Computed values

Crystal, Case, Method, Remark, Result
amorphous Si3N4 with 4.3 NH2 and 4.3 NH per nm², "reaction N-H* + Hf(NMe2)4 → N-Hf(NMe2)3* + HNMe2 (Hf(NMe2)4 = tetrakis(dimethylamido)hafnium) at a full inhibitor layer of hexafluoroacetylacetone (enol) (bound by Hhfac + NH2* → C5HO2F6* + NH3; 1.7 per nm²), less one molecule per cell,, 1.16 nm² cell, gas at 10 Pa", transition-state theory on HSE06-D3(BJ)//r2SCAN+rVV10, not checked against measurements; its edge-sharing tetrahedra may be unusually reactive; one patch of a glass that a learned potential made; the slab has a lower form; with estimated vibrations, "Arrhenius activation energy of the reaction from the adsorbed state at 250 °C 0.44 eV; log10[k(250 °C)/s⁻¹] for the adsorbed precursor state reacting 6.5; log10 kr (reverse reaction, kr in s⁻¹) at 250 °C 7.6; base-10 logarithm of the reactive sticking coefficient, 250 °C -3.5"
amorphous SiO2 with 4.1 OH/nm², "reaction [C7H18NO2Si]* + Ru(tmm)(CO)3 → [C7H18NO2Si]Ru(tmm)(CO)2* + CO (Ru(tmm)(CO)3 = tricarbonyl(trimethylenemethane)ruthenium) at a full inhibitor layer of (3-aminopropyl)triethoxysilane (bound by APTES + H* → SiC7H18NO2* + C2H6O; 1.4 per nm²), surface cell area 1.45 nm², p = 10 Pa", transition-state theory on r2SCAN+rVV10, not checked against measurements; an unconfirmed saddle; one patch of a glass that a learned potential made; other bonds change too; the slab has a lower form; with estimated vibrations, "Arrhenius activation energy of the reaction from the adsorbed state at 250 °C 1.63 eV; log10 of the frequency factor for reaction of the adsorbed molecule in s⁻¹ at 250 °C 11.9; log10[k(250 °C)/s⁻¹] for the adsorbed precursor state reacting -3.8; log10 kr (reverse reaction, kr in s⁻¹) at 250 °C 5.4; base-10 logarithm of the reactive sticking coefficient, 250 °C -16.3"
amorphous Al2O3 with 7.2 OH/nm², "reaction Ru(tmm)(CO)3 → Ru(tmm)(CO)2* + CO (Ru(tmm)(CO)3 = tricarbonyl(trimethylenemethane)ruthenium) at a full inhibitor layer of (dimethylamino)trimethylsilane (bound by SiMe3(NMe2) + H* → SiC3H9* + C2H7N; 2.7 per nm²), surface cell area 1.11 nm², p = 10 Pa", transition-state theory on HSE06-D3(BJ)//r2SCAN+rVV10, "not checked against measurements; a higher saddle may lie on the way; from a constrained structure, not a true saddle; one patch of a glass that a learned potential made; the slab has a lower form; with estimated vibrations", "Arrhenius activation energy of the reaction from the adsorbed state at 250 °C 3.30 eV; log10[k(250 °C)/s⁻¹] for the adsorbed precursor state reacting -18.4; base-10 logarithm of the reactive sticking coefficient, 250 °C -30.3"
amorphous HfO2 with 6.7 OH/nm², "reaction [C4H9N]H* + HfCp(NMe2)3 → [C4H9N]Hf(C5H5)(NMe2)2* + HNMe2 (HfCp(NMe2)3 = (cyclopentadienyl)tris(dimethylamido)hafnium) at a full inhibitor layer of butylamine (bound by BuNH2 + OH* → C4H10N* + H2O; 4.2 per nm²), surface cell area 1.19 nm², p = 10 Pa", transition-state theory on rev-vdW-DF2//r2SCAN+rVV10, not checked against measurements; a higher saddle may lie on the way; one patch of a glass that a learned potential made; with estimated vibrations, "Arrhenius activation energy of the reaction from the adsorbed state at 250 °C 3.12 eV; log10[k(250 °C)/s⁻¹] for the adsorbed precursor state reacting -22.0; log10 kr (reverse reaction, kr in s⁻¹) at 250 °C 8.4; base-10 logarithm of the reactive sticking coefficient, 250 °C -35.0"
bare (110) face of tungsten, "reaction MoCl5 → MoCl4* + Cl* at a full inhibitor layer of 1-hexene (bound by BuCHCH2 → C6H11* + ½ H2; 3.4 per nm²), surface cell area 1.48 nm², p = 10 Pa", transition-state theory on optB88-vdW//r2SCAN+rVV10, "not checked against measurements; from a constrained structure, not a true saddle; the adsorbed precursor is ionized, so this holds only at about one per cell; the inhibitors move aside, over an unknown barrier; the rate leaves out the wait in a deeper state, so may be far too fast; the top may be a constrained point on the way into the layer; with estimated vibrations", Arrhenius activation energy of the reaction from the adsorbed state at 400 °C 0.93 eV; log10[k(400 °C)/s⁻¹] for the adsorbed precursor state reacting 5.2
bare Ru(0001), "reaction Ru(tmm)(CO)3 → Ru(tmm)(CO)2* + CO* (Ru(tmm)(CO)3 = tricarbonyl(trimethylenemethane)ruthenium) at a full inhibitor layer of HCOOH (bound by HCOOH → CHO2* + ½ H2; 7.6 per nm²), 1.57 nm² cell, gas at 10 Pa", transition-state theory on rev-vdW-DF2//r2SCAN+rVV10, "not checked against measurements; the inhibitors move aside, over an unknown barrier; with estimated vibrations", "Arrhenius activation energy of the reaction from the adsorbed state at 250 °C 2.25 eV; log10[k(250 °C)/s⁻¹] for the adsorbed precursor state reacting -9.2; log10 kr (reverse reaction, kr in s⁻¹) at 250 °C -2.4; base-10 logarithm of the reactive sticking coefficient, 250 °C -23.0"
bare Cu(100), "reaction HfCl4 → HfCl3* + Cl*, 1.01 nm² cell, gas at 10 Pa", transition-state theory on rev-vdW-DF2//r2SCAN+rVV10, this method missed its lab check on sticking probabilities, "Arrhenius activation energy of the reaction from the adsorbed state at 250 °C 0.28 eV; log10[k(250 °C)/s⁻¹] for the adsorbed precursor state reacting 10.8; log10 kr (reverse reaction, kr in s⁻¹) at 250 °C 11.5; log10 of the site-normalized forward reaction rate in s⁻¹ at 250 °C, treating the reaction as irreversible 4.1"
bare TiN(100) surface, "reaction [CHO2]* + MoCl5 → Cl* + [CHO2]MoCl4* at a full inhibitor layer of HCOOH (bound by HCOOH → CHO2* + ½ H2; 5.6 per nm²), surface cell area 1.78 nm², p = 10 Pa", transition-state theory on optB88-vdW//r2SCAN+rVV10, "not checked against measurements; each molecule is taken to wait as the bound ion; from a constrained structure, not a true saddle; the adsorbed precursor is ionized, so this holds only at about one per cell; with estimated vibrations", "Arrhenius activation energy of the reaction from the adsorbed state at 400 °C 1.16 eV; log10[k(400 °C)/s⁻¹] for the adsorbed precursor state reacting 2.6; log10 of the site-normalized forward reaction rate in s⁻¹ at 400 °C, treating the reaction as irreversible -1.1"